When alpha-lithium gallate (#166) is calculated with derived from DFT (r²SCAN), the energy gap Eg of the r²SCAN calculation used as input to G₀W₀ is 4.88 eV.
We ran derived from DFT (r²SCAN) on Ag2CdSiTe4 (#121) and found that its energy gap Eg of the r²SCAN calculation used as input to G₀W₀ is 0.67 eV.
We ran derived from DFT (r²SCAN) on sodium indate (#166) and found that its energy gap Eg of the r²SCAN calculation used as input to G₀W₀ is 2.70 eV.
We ran derived from DFT (r²SCAN) on AgCuGa2Se4 (#82) and found that its energy gap Eg of the r²SCAN calculation used as input to G₀W₀ is 0.57 eV.